Computed values

Compound & Symmetry & System & Method & Remark & Result \\
\hline
VZr$_4$C$_2$N$_3$ & Imm2, #44 & point defect C$_\text{N}$ (q = 0) (site 3 of 3), periodic cell with 30 atoms & vdW-DF2 & - & average DOS within approximately ±0.4 eV of the Fermi level 0.413 states/eV per atom \\
chalcopyrite cadmium tin phosphide & I$\bar{4}$2d, #122 & point defect Co$_\text{Cd}$, site fraction 1/8 & TASK & - & net μ$_{spin}$ per cell 3 Bohr magnetons; max. atomic spin moment m$_s$ 2.399 Bohr magnetons \\
Al$_3$Ag$_4$ & I4/mmm, #139 & (001) face, 13.9 Å thick & r2SCAN+D4 & - & average DOS within approximately ±0.2 eV of the Fermi level 0.450 states/eV per atom \\
Pd$_5$Ge & C2/m, #12 & point defect Pt$_\text{Pd}$ (next to 2 Ge and 9 Pd), site fraction 1/30 & PET-MAD-S 1.6 (machine-learned potential) & - & substitutional energy 0.10 eV \\
Rb2VF2Cl4 & C2/m & - & r²SCAN & doubtful & hole conductivity effective mass (directional harmonic mean) 4.149 m_0 \\
GaBa$_2$LiS$_4$ & P2$_1$/m, #11 & point defect As$_\text{S}$ (site 1 of 3), site fraction 1/16 & r2SCAN+D3(BJ) & - & net μ$_{spin}$ per cell 1 Bohr magnetons; max. atomic spin moment m$_s$ 0.403 Bohr magnetons \\
CoRh$_4$ & C2/m, #12 & (001) face, 16.8 Å thick & LDA & doubtful: it includes the strain energy of another functional's geometry & specific surface energy 3.06 J m⁻² \\
InNi$_3$Au & C2/m, #12 & - & SevenNet-0 (machine-learned potential) & - & ΔH$_f$ 0.00 eV per atom \\